Computed values

Q: What does r²SCAN+D3(BJ)-ATM give for a (001) slab of cubic YGaF6 (yttrium gallium fluoride) (Fm-3m) (d_slab = 4.1 Å)?
A: The ionization energy is 8.52 eV.